Calculated properties

At the ωB97M-V/SMD//B3LYP-D4 with 12 explicit outer waters plus a DLPNO-CCSD(T) correction found without them level, the aqueous equilibrium [WO2(C2H4NO2)(C2H5NO2)(OH)] ⇌ [WO3(C2H4NO2)(C2H5NO2)]⁻ + H⁺ (ligand, in any protonation state: glycinate) (remark: the same calculation in ωB97M-V/SMD missed its lab check; the method's mean absolute error on like measurements is 1.9 log units) shows a pKa at 25 °C of 1.3.
At the DFT (r2SCAN) level, a pair made of a P-on-In antisite and a P-on-In antisite in zinc-blende InP (charge +2, Cs symmetry, local vibrational mode: the highest of 12 found about its light atoms, shared by the defect's P and P) (remark: the defect has a further local mode, which wasn't calculated; further local modes may be missing; may depend on the cell's size and k-points) shows a harmonic wavenumber of 391 cm-1.